Calculated properties

When TiV2S7 (P-1) is calculated with r²SCAN+rVV10 (remark: the magnetic order is undecided), the largest atom-resolved magnetic moment is 1.21 μB, the saturation magnetisation μ_0M_s is 0.13 T, the magnitude of the spin polarisation P at the Fermi energy is 98 % and the ferromagnetic stabilization energy relative to the lowest competing magnetic order is 0.0 meV per magnetic atom.
When BaSnRuO5 (R3m) is calculated with DFT-r2SCAN (remark: the magnetic order is undecided), the largest atom-resolved magnetic moment is 1.40 μB and the magnitude of the spin polarisation P at the Fermi energy is 65 %.
When NiMnN2 (R-3m, No. 166) is calculated with DFT-r2SCAN (remark: the magnetic order is undecided), the largest atom-resolved magnetic moment is 2.44 μB, the saturation magnetisation μ_0M_s is 0.31 T, the magnitude of the spin polarisation P at the Fermi energy is 76 % and the ferromagnetic stabilization energy relative to the lowest competing magnetic order is -3.9 meV per magnetic atom.
When vanadium monoxide (C2/m, No. 12) is calculated with r²SCAN+U, the largest atom-resolved magnetic moment is 1.83 μB, the saturation magnetisation μ_0M_s is 0.00 T, the magnitude of the spin polarisation P at the Fermi energy is 0.00 % and the ferromagnetic stabilization energy relative to the lowest competing magnetic order is -279 meV per magnetic atom.
We ran DFT-r2SCAN on Mn6Fe (R-3) and found that its largest atom-resolved magnetic moment is 3.59 μB, its saturation magnetisation μ_0M_s is 0.00 T, its magnitude of the spin polarisation P at the Fermi energy is 0.00 % and its ferromagnetic stabilization energy relative to the lowest competing magnetic order is -182 meV per magnetic atom.
We ran DFT-r2SCAN on Ir2CoGa (Fm-3m, No. 225) and found that its largest atom-resolved magnetic moment is 2.08 μB, its saturation magnetisation μ_0M_s is 0.58 T, its magnitude of the spin polarisation P at the Fermi energy is 64 % and its ferromagnetic stabilization energy relative to the lowest competing magnetic order is 57 meV per magnetic atom.
When Nb3Mn20C6 (Fm-3m, No. 225) is calculated with DFT-r2SCAN, the largest atom-resolved magnetic moment is 3.06 μB, the saturation magnetisation μ_0M_s is 0.00 T, the magnitude of the spin polarisation P at the Fermi energy is 0.00 % and the ferromagnetic stabilization energy relative to the lowest competing magnetic order is -31 meV per magnetic atom.
We ran DFT-r2SCAN on Ca2Nd2Cu3O8 (I4/mmm) (remark: 4f moments left out) and found that its largest atom-resolved magnetic moment is 0.49 μB, its saturation magnetisation μ_0M_s is 0.00 T and its ferromagnetic stabilization energy relative to the lowest competing magnetic order is -63 meV per magnetic atom.